First-principles data

| crystal | symmetry | method | result |
|---|---|---|---|
| sinoite (disilicon dinitride oxide) | - | HSE06 hybrid DFT | calculated least direct gap 6.68 eV |
| orthorhombic Ti2Ba3O7 | Fmm2 | HSE06 hybrid DFT | calculated least direct gap 4.06 eV; calculated band gap with spin-orbit coupling 3.89 eV |
| tetragonal CdMgGe2P4 | I-4 | HSE06 hybrid DFT | calculated least direct gap 2.19 eV; calculated band gap with spin-orbit coupling 2.18 eV; density 3.79 g/cm³; energy above competing phases -1 meV/atom |
| trigonal Bi2Ca4O9 | P-3c1 | HSE06 hybrid DFT | calculated least direct gap 3.39 eV; calculated band gap with spin-orbit coupling 3.34 eV; density 5.56 g/cm³; energy above competing phases -34 meV/atom |